First-principles data

DFT (r2SCAN) gives Sr3(BO3)P (P63/mmc) a density of 3.83 g/cm³, an energy above competing phases of -44 meV/atom and a cohesive energy of 5.51 eV/atom.
hybrid DFT (HSE06) predicts that InS (P6_3/mmc) has a computed band gap of 1.59 eV. Experimentally, InS (orthorhombic, Pnnm) has a band gap of 1.9 eV.
r2SCAN+U gives W2ZnCuO8 (P1) (remark: without scattering by spins) a lattice thermal conductivity along a at 300 K by the Boltzmann equation in r2SCAN+U of 3.73 W/(m K), a lattice thermal conductivity along b at 300 K by the Boltzmann equation in r2SCAN+U of 5.87 W/(m K), a lattice thermal conductivity along c at 300 K by the Boltzmann equation in r2SCAN+U of 2.84 W/(m K), a lattice thermal conductivity in its best direction at 300 K by the Boltzmann equation in r2SCAN+U of 6.09 W/(m K) and a mean lattice thermal conductivity with one isotope of each element at 300 K by the Boltzmann equation in r2SCAN+U of 4.21 W/(m K).
Boltzmann equation in the hybrid HSE06, with Te's mass set to 72.6 gives NiTeO4 (P2_1/c) (temperature: 300, grain: 20, mass of: Te, mass: 72.6) (remark: without scattering by spins) a mean lattice thermal conductivity at 300 K by the Boltzmann equation in HSE06, with one element's mass changed of 18.96 W/(m K), a lattice thermal conductivity in its best direction at 300 K by the Boltzmann equation in HSE06, with one element's mass changed of 25.71 W/(m K), a lattice thermal conductivity in its worst direction at 300 K by the Boltzmann equation in HSE06, with one element's mass changed of 15.32 W/(m K), a ratio of the best direction's lattice thermal conductivity to the worst's at 300 K by the Boltzmann equation in HSE06, with one element's mass changed of 1.68, a mean lattice thermal conductivity with one isotope of each element at 300 K by the Boltzmann equation in HSE06, with one element's mass changed of 19.34 W/(m K) and a lattice thermal conductivity along a at 300 K by the Boltzmann equation in HSE06, with one element's mass changed of 15.61 W/(m K).
hybrid DFT (HSE06) predicts that Ti3GeO8 (I-42m) has a net moment of 0.00 μB/atom.
DFT (r2SCAN) predicts that Ru3Sr2O8 (C2/m) has an energy of formation of -1.81 eV/atom.
DFT (r2SCAN) predicts that LaIn5 (Immm) has an energy of formation of -0.39 eV/atom.
HSE06, on the structure from r2SCAN+U+rVV10, of the electrons alone, at long wavelengths predicts that CoSr2O3 (Immm) has a birefringence of 0.024 and a refractive index of 2.018.
DFT (r2SCAN) gives LaSnSbO6 (P312) a lattice thermal conductivity along a at 300 K by the Boltzmann equation in r2SCAN of 9.41 W/(m K), a lattice thermal conductivity along b at 300 K by the Boltzmann equation in r2SCAN of 9.41 W/(m K), a lattice thermal conductivity along c at 300 K by the Boltzmann equation in r2SCAN of 6.38 W/(m K), a free path beyond which half of the heat is carried at 300 K by the Boltzmann equation in r2SCAN of 31.6 nm, a mean lattice thermal conductivity with one isotope of each element at 300 K by the Boltzmann equation in r2SCAN of 8.46 W/(m K) and a share of the heat-carrying phonons' scattering that is by four-phonon collisions at 300 K by the Boltzmann equation in r2SCAN of 3.9 %.
hybrid DFT (HSE06) gives MnAu2GeS4 (I-4) a computed least direct gap of 1.23 eV and a computed band gap with spin-orbit coupling of 1.12 eV.
DFT (r2SCAN) gives Pd5B (12-1) (P2_1/c) a surface energy of 1.69 J/m2.
Meep, on r2SCAN+U with the gap of HSE06 gives CuTb3O6 (P-1) a wire-grid extinction ratio at 193 nm of 4.2 dB and a wire-grid transmittance at 193 nm of 72 %.